{"compound": "Mn2TaTi", "space_group": "P4/mmm", "method": "r²SCAN", "states at the Fermi level [per eV per atom]": 0.54}
{"compound": "La4SrSi3O13", "space_group": "P63", "method": "r²SCAN", "electron effective mass [electron masses]": 20.00}